Simulation summary

CsFeMo₂O₈ (P3̄m1, #164); DFT (r2SCAN); energy of formation -2.13 eV/atom
GaB₂Sb₃ (Cc, #9); DFT (PBEsol); energy of formation 0.29 eV/atom
MnNi₂SeO₆ (R3, #146); PBE+U; energy of formation -1.33 eV/atom
ZrPtSe₄ (P2/m, #10); r2SCAN+rVV10 (remark: doubtful: it includes the strain energy of another functional's geometry); energy of formation -0.91 eV/atom
Mn₄Hg₃Pd (Im3̄m, #229); WC (remark: doubtful: it includes the strain energy of another functional's geometry); energy of formation 0.00 eV/atom
Be₃CoO₄ (I4̄2m, #121); r2SCAN+rVV10; energy of formation -2.44 eV/atom
SnPb2CGe2 (P3m1); PET-OMat-S (machine-learned potential); energy of formation 0.70 eV/atom
PtGe₂ (Pnnm, #58); DFT (PBE); energy of formation -0.30 eV/atom
CuCoO₂ (P4/mmm, #123); DFT (PBE) (remark: not the ground state; doubtful); energy of formation -0.49 eV/atom
Hf₂S₃Te (P3m1, #156); optB88-vdW (remark: doubtful: it includes the strain energy of another functional's geometry); energy of formation -1.38 eV/atom
B₃Sb₂As (Imm2, #44); PBEsol+D3(BJ) (remark: doubtful: it includes the strain energy of another functional's geometry); energy of formation 0.26 eV/atom
YIn₂N₃ (Immm, #71); PET-OMAD-S (machine-learned potential); energy of formation -0.53 eV/atom
ZrSi₂N₄ (I4̄2d, #122); MACE-MPA-0 (machine-learned potential); energy of formation -1.10 eV/atom
Ba₂PbSnO₆ (P4/mmm, #123); DFT (r2SCAN); energy of formation -2.21 eV/atom
CuZr (R-3m); PET-OMat-S (machine-learned potential); energy of formation 0.14 eV/atom
Y₂ScAlO₆ (P4/mmm, #123); DFT (PBEsol); energy of formation -3.25 eV/atom
LiAsSe₂ (C2/m, #12); PBE+D2; energy of formation -0.62 eV/atom
MgLa₂TiO₆ (P4/mmm, #123); DFT (PBEsol); energy of formation -3.29 eV/atom
SnSiO4 (I-4); MACE-MPA-0 (machine-learned potential); energy of formation -2.22 eV/atom
Ni₂PI (R3̄m, #166); DFT (PBEsol); energy of formation -0.20 eV/atom
CuSnO₂ (P4mm, #99); MACE-MPA-0 (machine-learned potential) (remark: doubtful: it includes the strain energy of another functional's geometry); energy of formation -0.95 eV/atom
Y₃Al₂GaO₉ (P3̄m1, #164); MACE-MPA-0 (machine-learned potential); energy of formation -3.08 eV/atom
NaInS₂ (I4̄2d, #122); PET-MAD-S 1.6 (machine-learned potential); energy of formation -1.10 eV/atom
Ta₈Nb₂C₅ (C2/m, #12); revPBE (remark: doubtful: it includes the strain energy of another functional's geometry); energy of formation -0.63 eV/atom
Nb2Se8I (I422); PET-MAD-S 1.6 (machine-learned potential); energy of formation -0.66 eV/atom
HgSnNAs (P3m1, #156); MS2 (remark: doubtful: it includes the strain energy of another functional's geometry); energy of formation 0.49 eV/atom
Al₃PAs₂ (Cc, #9); DFT (PBE); energy of formation -0.53 eV/atom
CaGeH₄ (P6̄m2, #187); DFT (LDA); energy of formation -0.09 eV/atom
NaTaS₃ (R3c, #161); MACE-MPA-0+D3(BJ) (machine-learned potential); energy of formation -1.03 eV/atom
InAlAsBi (P3m1, #156); DFT (LDA); energy of formation -0.07 eV/atom
NaTl-type LiCd (Fd-3m); DFT (LDA); energy of formation -0.29 eV/atom
TaIrSi (Pnma); DFT (r2SCAN) (remark: doubtful: it includes the strain energy of another functional's geometry); energy of formation -0.87 eV/atom